Calculated properties

DD-r2SCAN gives La on Hf's site next to W on Hf's site in monoclinic HfO2 in P21/c (in its lowest form at each charge) (remark: not checked against measurements) a lowest principal value of the elastic dipole (positive if it expands the crystal) (charge +1, Fermi level at the valence band top) of 4.5 eV, a middle principal value of the elastic dipole (positive if it expands the crystal) (charge +1, Fermi level at the valence band top) of 15.3 eV and a highest principal value of the elastic dipole (positive if it expands the crystal) (charge +1, Fermi level at the valence band top) of 17.3 eV. B3LYP-D4/C-PCM gives the second intermediate in the aqueous cleavage of the Si-Sb bond of Si(OH)3-SbH2 (a cluster model of antimony-doped silicon) by HF2⁻ (3 further explicit waters, etchant at 1 mol/L, associative path; at this point: with the bond broken and a new group on the center) a Si-Sb distance (bond to the leaving group) of 4.643 Å, a Si-F distance (new bond) of 1.610 Å and an angle between the new bond and the bond to the leaving group of 103 degrees. PBEsol+SOC + Landauer transport gives Sn at the Σ5 (310)[001] symmetric tilt grain boundary in bcc W (substituting for W, 1.26 solute atoms per nm²) (remark: the same calculation in r2SCAN missed its lab check on pure metals' clean boundaries; may not be converged) a specific resistance added to the clean boundary's of 0.22 fΩ m², a specific resistance of 1.46 fΩ m², a mean electron reflection probability of 54.0 % and a Landauer conductance per area of 0.3706 ×10¹⁵ S/m². ωB97M-V//ωB97X-D3(BJ) predicts that the gas-phase abstraction MoHCp(CO)3 + O → MoCp(CO)3 + OH (remark: this method missed its lab check on transition metals' reaction enthalpies) has a reaction enthalpy at 298 K of -145.7 kJ/mol, a Gibbs energy of reaction at 100 °C and 1 bar of -159.6 kJ/mol, a Gibbs energy of reaction at 200 °C and 1 bar of -163.1 kJ/mol, a Gibbs energy of reaction at 300 °C and 1 bar of -166.5 kJ/mol and a Gibbs energy of reaction at 400 °C and 1 bar of -169.7 kJ/mol.